Q: What does DFT (r2SCAN) give for an O atom (bonded to 2 Ga and 1 Zn; 2.96 Å from the defect) at an O vacancy holding one H (charge +1; as H on metal; the missing O was bonded to 3 Ga; nearest metals Ga at 1.8 Å, Ga at 1.9 Å, Ga at 2.9 Å, Ga at 3.5 Å and Zn at 3.5 Å) in amorphous Ga-Zn-O with Ga:Zn = 2:1 (remark: not checked against measurements; a learned potential made the glass; without the cell's charged background, about 0.2 eV higher per unit of positive charge; with the core hole its sign may differ)?
A: The initial-state O 1s binding-energy shift (relative to its element's mean in the defect-free film) is -0.41 eV and the initial-state O 1s binding-energy shift (relative to the same atom without the defect) is 0.16 eV.

Task: estimate the DFT (r2SCAN) result for an O atom (bonded to 2 In and 1 Ga; to 3 In and 1 Ga without the defect; 2.87 Å from the defect) at an O vacancy with one H 3.9 Å away (charge -1; as H on metal; the missing O was bonded to 2 In and 1 Ga; the metals nearest to the vacant site are In at 1.6 Å, In at 2.0 Å, In at 2.9 Å, In at 3.5 Å and Ga at 3.5 Å) in a-InGaZnO4 (low density, 5.24 g/cc) (remark: not checked against measurements; a learned potential made the glass; metals trap two of the electrons, and in HSE06 such forms are almost never as stable as charge +1; without the cell's charged background, about 0.2 eV higher per unit of positive charge; with the core hole its sign may differ).
Answer: initial-state O 1s binding-energy shift (relative to its element's mean in the defect-free film) -0.46 eV and initial-state O 1s binding-energy shift (relative to the same atom without the defect) -0.77 eV